## C49-titanium disilicide
PBEsol+DMFT results
largest long-lived d-shell local moment in the paramagnetic state: 0.051 μB
largest instantaneous d-shell magnetic moment: 1.634 μB
quasiparticle mass enhancement 1/Z: 1.100

## diiron silicide (space group P-3m1), (0001) biaxial strain, ε∥ = +1%, ε⊥ = 0
PBEsol+DMFT results
largest long-lived d-shell local moment in the paramagnetic state: 2.316 μB
largest instantaneous d-shell magnetic moment: 2.584 μB

## Co3InAl2 (space group P4/mmm)
PBEsol+DMFT results
largest long-lived d-shell local moment in the paramagnetic state: 0.187 μB
largest instantaneous d-shell magnetic moment: 1.354 μB
quasiparticle mass enhancement 1/Z: 1.508

## NbAsS (space group Immm)
PBEsol+DMFT results
largest long-lived d-shell local moment in the paramagnetic state: 0.188 μB
largest instantaneous d-shell magnetic moment: 1.687 μB
quasiparticle mass enhancement 1/Z: 1.143

## W2IrNi (space group Pmm2)
PBEsol+DMFT results
largest long-lived d-shell local moment in the paramagnetic state: 0.077 μB
largest instantaneous d-shell magnetic moment: 1.061 μB
quasiparticle mass enhancement 1/Z: 1.111

## NbFeNiGa (space group I-4m2)
PBEsol+DMFT results
largest long-lived d-shell local moment in the paramagnetic state: 0.976 μB
largest instantaneous d-shell magnetic moment: 1.909 μB
quasiparticle mass enhancement 1/Z: 2.123

## BiTiO3 (space group R-3c)
PBEsol+DMFT results
largest long-lived d-shell local moment in the paramagnetic state: 0.311 μB
largest instantaneous d-shell magnetic moment: 1.281 μB
quasiparticle mass enhancement 1/Z: 1.641

## Ti2MoNi (space group P4/mmm)
PBEsol+DMFT results
largest long-lived d-shell local moment in the paramagnetic state: 0.108 μB
largest instantaneous d-shell magnetic moment: 1.738 μB
quasiparticle mass enhancement 1/Z: 1.181

## RuAu (space group P4/nmm), cell parameters taken from NiAu
PBEsol+DMFT results
largest long-lived d-shell local moment in the paramagnetic state: 0.213 μB
largest instantaneous d-shell magnetic moment: 1.573 μB
quasiparticle mass enhancement 1/Z: 1.254

## TiTaGe (space group P4/nmm)
PBEsol+DMFT results
largest long-lived d-shell local moment in the paramagnetic state: 0.150 μB
largest instantaneous d-shell magnetic moment: 1.637 μB
quasiparticle mass enhancement 1/Z: 1.133

## Ti6InSn (space group P-6m2)
PBEsol+DMFT results
largest long-lived d-shell local moment in the paramagnetic state: 0.234 μB
largest instantaneous d-shell magnetic moment: 1.690 μB
quasiparticle mass enhancement 1/Z: 1.263

## SrNi2Al9 (space group P6/mmm)
PBEsol+DMFT results
largest long-lived d-shell local moment in the paramagnetic state: 0.022 μB
largest instantaneous d-shell magnetic moment: 0.942 μB
quasiparticle mass enhancement 1/Z: 1.030

## RuGa2 (space group Fddd), (100) plane strained biaxially by -2%
PBEsol+DMFT results
largest long-lived d-shell local moment in the paramagnetic state: 0.000 μB
largest instantaneous d-shell magnetic moment: 1.451 μB

## NbBS (space group R-3m)
PBEsol+DMFT results
largest long-lived d-shell local moment in the paramagnetic state: 0.036 μB
largest instantaneous d-shell magnetic moment: 1.675 μB
quasiparticle mass enhancement 1/Z: 1.061

## FePt2Ni (space group P4/mmm), -2.25% uniaxial strain parallel to [001]
PBEsol+DMFT results
largest long-lived d-shell local moment in the paramagnetic state: 2.803 μB
largest instantaneous d-shell magnetic moment: 2.969 μB

## ordered MoS0.5Te1.5 (space group P-3m1), (0001) plane strained biaxially by -3%
PBEsol+DMFT results
largest long-lived d-shell local moment in the paramagnetic state: 0.058 μB
largest instantaneous d-shell magnetic moment: 1.765 μB

## PtRuCuAl (space group P4_2/mmc), cell parameters taken from PtAgCuAl
PBEsol+DMFT results
largest long-lived d-shell local moment in the paramagnetic state: 0.534 μB
largest instantaneous d-shell magnetic moment: 1.556 μB
quasiparticle mass enhancement 1/Z: 1.415

## MoNi3Zn2 (space group P4/mmm)
PBEsol+DMFT results
largest long-lived d-shell local moment in the paramagnetic state: 0.080 μB
largest instantaneous d-shell magnetic moment: 1.770 μB
quasiparticle mass enhancement 1/Z: 1.275

## Co4Al3Ge (space group P4/mmm), -2% biaxial strain in the (001) plane
PBEsol+DMFT results
largest long-lived d-shell local moment in the paramagnetic state: 0.284 μB
largest instantaneous d-shell magnetic moment: 1.340 μB
quasiparticle mass enhancement 1/Z: 1.512

## WMo2S5Te (space group P3m1)
PBEsol+DMFT results
largest long-lived d-shell local moment in the paramagnetic state: 0.000 μB
largest instantaneous d-shell magnetic moment: 1.764 μB

## LaCo3Al2 (space group P6/mmm)
PBEsol+DMFT results
largest long-lived d-shell local moment in the paramagnetic state: 0.354 μB
largest instantaneous d-shell magnetic moment: 1.427 μB
quasiparticle mass enhancement 1/Z: 1.664

## niobium monoarsenide (space group I4_1md)
PBEsol+DMFT results
largest long-lived d-shell local moment in the paramagnetic state: 0.051 μB
largest instantaneous d-shell magnetic moment: 1.731 μB
quasiparticle mass enhancement 1/Z: 1.093

## CaZrCo2 (space group P4/mmm)
PBEsol+DMFT results
largest long-lived d-shell local moment in the paramagnetic state: 0.350 μB
largest instantaneous d-shell magnetic moment: 1.429 μB
quasiparticle mass enhancement 1/Z: 1.742

## Mo2SiGe3 (space group Amm2)
PBEsol+DMFT results
largest long-lived d-shell local moment in the paramagnetic state: 0.065 μB
largest instantaneous d-shell magnetic moment: 1.700 μB
quasiparticle mass enhancement 1/Z: 1.064